DFT results

A B_Ga-Hᵢ pair in zinc-blende gallium monoarsenide in F4̄3m, No. 216 (charge state -1) was studied in r2SCAN (remark: such values missed their lab check; one k-point can split like atoms by about 0.3 eV), where its initial-state As 3d core-level binding-energy shift relative to the perfect crystal, averaged over 3 atoms 2.1 Å from the defect center equals -0.15 eV, its defect-induced change in the 3d binding energy of one arsenic atom 3.4 Å from the center of the defect (initial-state model, relative to the perfect crystal) equals -0.94 eV, its initial-state As 3d core-level binding-energy shift relative to the perfect crystal, averaged over 3 atoms 3.8 Å from the defect center equals -0.24 eV and its defect-induced change in the 3d binding energy of one arsenic atom 5.3 Å from the center of the defect (initial-state model, relative to the perfect crystal) equals -0.25 eV.
Ni2Al3 in P-3m1 (0.2 at.% excess Al) was studied in r2SCAN + transition-state theory with r2SCAN vibrations (remark: this method missed its lab check on diffusion in compounds; leaves out a mechanism that could be faster; a lower path may exist), where its E_a(Ni, ⊥ c, 300 °C) for net transport, non-tracer equals 2.70 eV, its log10 of the mass-transport (not tracer) diffusion coefficient of Ni in cm²/s at 100 °C in the basal plane equals -40.9, its log10 of the mass-transport (not tracer) diffusion coefficient of Ni in cm²/s at 300 °C in the basal plane equals -28.2, its log10 of the mass-transport (not tracer) diffusion coefficient of Ni in cm²/s at 400 °C in the basal plane equals -24.7, its pre-exponential factor of the net-transport (non-tracer) diffusion coefficient of Ni in the basal plane equals 3e-05 cm²/s and its activation volume for Ni diffusion perpendicular to the c axis, net transport rather than tracer equals 0.55 atomic volumes.
Within optB86b-vdW, monolayer MoSe₂ capped with one MoSSe layer (S-Mo-Se, Se facing up) in AbA BaB stacking order (anion positions in capital letters, lowest plane first, strained to remove the lattice mismatch) (remark: not checked against measurements) is found to have an electrostatic potential of the top vacuum region relative to the bottom one of 635.6 mV, a rigid-layer shear (C) mode frequency of 18.3 cm-1 and an out-of-plane rigid-layer mode frequency of 32.5 cm-1.
the N + Nb system (two neutral atoms in free space) (spin treatment: unrestricted, state: lowest found) was studied in scalar-relativistic r2SCAN, where its 2M_S at R = 0.45 Å equals 2, its 2M_S at R = 0.5 Å equals 2, its 2M_S at R = 0.6 Å equals 2, its 2M_S at R = 0.7 Å equals 2, its 2M_S at R = 1.1 Å equals 2 and its 2M_S at R = 1.2 Å equals 2.
Within HSE06, an In_Si-Feᵢ pair in diamond cubic elemental silicon (charge +1, spin 2, about Cs symmetry, nucleus: Si with 3 Si at 2.34 to 2.38 Å, 1 Fe at 2.41 Å and 1 In at 2.65 Å, 2.41 Å from the atom with the most spin, mean of 2 alike) (remark: the isotropic part lacks core polarization) is found to have a weakest principal silicon-29 hyperfine coupling of -0.95 MHz, a ²⁹Si A-tensor principal component of second-largest magnitude of 1.63 MHz and a ²⁹Si HF tensor principal value A_ii (largest in magnitude) of -10.0 MHz.
the first transition state in the aqueous oxidation of the Ge-Si bond of Ge(SiH3)(OH)2-SiH3 (a cluster model of SiGe) by H2O2 with H3O⁺ (3 further explicit waters, etchant at 1 mol/L, its parts already together, multistep oxidation; at this point: Si-O forms and 2 H transfers) was studied in ωB97M-V/SMD//B3LYP-D4, where its WBI of the Ge–Si bond to the leaving group equals 0.87, its intrinsic atomic orbital partial charge on the central germanium atom equals 0.75 e and its IAO charge on the leaving Si equals 0.62 e.
Ge-doped polar orthorhombic Hf₀.₅Zr₀.₅O₂ (Pca2₁) with Ge on 6.25% of cation sites (Hf₁₅Zr₁₅Ge₂O₆₄ SQS (one configuration), (001) film strained biaxially by -2%, collective polarization reversal, anions crossing the cation planes, Pbcm-mediated) was studied in r2SCAN+rVV10 (remark: not checked against measurements), where its energy barrier to polarisation reversal, ΔE_b equals 135.2 meV per formula unit, its energy of the switched state relative to the initial state, with the dopant sites unchanged equals 2.1 meV per formula unit and its spontaneous polarization P_s (half the switched charge along c) equals 74.1 μC cm⁻².
Within r2SCAN ΔSCF on r2SCAN+rVV10 geometries, a C atom (bonded to 2 H, and to N of the surface) of intact adsorbed CH2 on β-Si₃N₄ (0001) with surface densities of 6.0 nm⁻² for NH₂ and 6.0 nm⁻² for NH (adsorption density 0.67 nm⁻²) (remark: not checked against measurements; at best metastable, as a reacted form is lower) is found to have a XPS chemical shift of C 1s vs. C bonded to 4 H in CH₄(g) of -3.79 eV, an initial-state C 1s chemical shift referenced to C bonded to 4 H atoms in the free CH₄ molecule of -1.47 eV and a C 1s BE shift due to final-state effects, referenced to C with 4 bonded H neighbors in CH₄ vapor of -2.32 eV.
(Al, Li) co-doped anatase TiO₂ (1 Al_Ti + 1 Li_i in 8 f.u.) (most stable configuration found, fully relaxed cell, P222 symmetry, ideal anatase axes with a ≤ b) was studied in r2SCAN+rVV10 (remark: this method missed its lab check), where its soft TO mode frequency for E ∥ a equals 199 cm-1, its frequency of the soft mode polarized along b equals 199 cm-1, its soft-mode frequency along the c axis equals 76 cm-1, its ratio of the soft-mode dielectric strength to the ionic permittivity along a equals 0.12, its soft-mode fraction of the ionic dielectric constant along b equals 0.12 and its ratio of the soft-mode dielectric strength to the ionic permittivity along c equals 0.30.
In the lab, Ni2Si (Pnma) shows a work function of 4.94 eV. Within rev-vdW-DF2, the (110) facet of orthorhombic dinickel silicide in Pnma, No. 62 (outer planes as cut: Ni/Si/Si/Ni at depths of 0.0/0.1/0.4/0.5 Å, axes: 5.0 × 3.7 × 7.0 Å) (remark: not checked against measurements) is found to have an electron work function of 4.98 eV.
Within BEEF-vdW on rescaled rev-vdW-DF2 geometries, Ti_Co in CoAl(110) (Al/Co-terminated, site depth 2.1 Å) (remark: the same calculation in rev-vdW-DF2 missed its lab check on pure metals) is found to have a Ti_Co defect formation energy (μ_Ti from solid Ti, μ_Co from ferromagnetic bulk Co) of 0.53 eV and an impurity segregation energy, E(this site) − E(same site type 4.1 Å deep) of -1.11 eV.
An O atom (bonded to 2 In and 2 Zn; 3.12 Å from the defect) at an O vacancy (charge +2; the missing O was bonded to 1 In, 1 Ga and 1 Zn; nearest metals Zn at 2.2 Å, Ga at 3.0 Å, Zn at 3.4 Å, In at 3.4 Å and Zn at 3.4 Å) in reduced-density amorphous InGaZnO₄ (ρ = 5.24 g cm⁻³) was studied in r2SCAN (remark: such values missed their lab check; a learned potential made the glass; the structure isn't a minimum in HSE06; includes a lasting rearrangement of the glass), where its ¹⁷O quadrupolar coupling constant C_Q equals -3.40 MHz and its EFG asymmetry parameter η equals 0.56.
Within ωB97M-V without VV10//ωB97X-D3(BJ), gaseous MoO2 (name: molybdenum dioxide) (remark: not checked against measurements) is found to have an α_iso (static, electronic) of 7.73 Å³.
The reaction H(g) → H(surface) on 4H-SiC(0001), with one H on each top Si atom, after adsorbing 4.1 H per nm² (0.98 nm² cell) was studied in r2SCAN+rVV10 (remark: this method missed its lab check on metals; a rebuilt layer, which a real surface needn't reach; on the hexagonally stacked one of this polytype's two terraces), where its cumulative average reaction energy up to this coverage, starting from zero equals -1.87 eV.
Within a mean-field microkinetic model on r2SCAN+rVV10//rev-vdW-DF2 (worse than guessing on published processes), thermal ALD of Ir on Ir(111) from Ir(CH2CHCH2)3, then O3 (doses: 10 Pa for 2 s then 100 Pa for 10 s, with 5 s purges) (remark: this model missed its lab check; the precursor already loosens a ligand as it lands; the model has no sink for the precursor's carbon, so any that stays limits growth; saturation is unsure, as dense layers rebuild the surface; self-limited growth) is found to have a net Ir GPC at 200 °C of 2.0 atoms/nm² and a net Ir GPC at 300 °C of 3.4 atoms/nm².
the gas-phase dissociation InMe(NHtBu)⁺ → In(NHtBu)⁺ + CH3 was studied in ωB97M-V//ωB97X-D3(BJ) (remark: not checked against measurements), where its 0 K dissociation energy equals 2.14 eV.